First-principles data

Within r2SCAN+rVV10, the (20-1) surface of La3Pt4In7 (space group C2/m) is found to have a work function Φ of 4.0 eV. Zr5Si3N (space group P6_3/mcm, No. 193) was studied in r2SCAN, where its surface energy γ of the lowest-energy face in its most stable termination equals 1.84 J/m^2 and its WF of the most easily formed facet in its most stable termination equals 3.55 eV. Within r2SCAN+rVV10, Bi(N3)3 (space group P-1) is found to have a magnetic moment per atom of 0.0 μB/atom. Within r2SCAN, LaCu2 (space group P6/mmm) is found to have a shear modulus μ of 18 GPa and an E of 49 GPa. Within r2SCAN, Nb4ReAl3 (space group I4/mcm) is found to have a density ρ of 8.02 g cm⁻³, a cohesive energy of 5.83 eV/atom and a DOS at the Fermi level of 0.43 per eV per atom. Mg2CdS3 (space group Fdd2) was studied in HSE06, where its calculated bandgap equals 3.6 eV. La4CoIn (space group F-43m) was studied in r2SCAN+rVV10, where its density ρ equals 7.04 g cm⁻³, its energy relative to competing phases equals 47 meV/atom, its cohesive energy equals 4.33 eV/atom and its DOS at the Fermi level equals 1.03 per eV per atom. The (110) surface of ZnSb2O4 (space group P42/mbc) was studied in r2SCAN, where its semilocal electron affinity χ = E_vac − E_C equals 3.85 eV and its ionisation energy I at the semilocal level equals 6.88 eV. the (100) Ca3NiPd surface (space group P2_1/m, No. 11) (no spin) was studied in r2SCAN, where its specific surface energy equals 0.7 J/m^2. Within r2SCAN, Mn2V3O8 (space group C2/m, No. 12) is found to have a magnetic moment per atom of 0.0 μB/atom. Within the study of doping limits (r2SCAN, against HSE06's band edges), SrPH (space group R3m, No. 160) is found to have an n-type Fermi-level pinning position below the conduction band edge of 0.33 eV and a Fermi-level limit for hole doping, measured upward from the top of the valence band of -0.03 eV. Within r2SCAN, the (211) cubic antiperovskite Ca3BiN surface is found to have a specific surface energy of 1.0 J/m^2.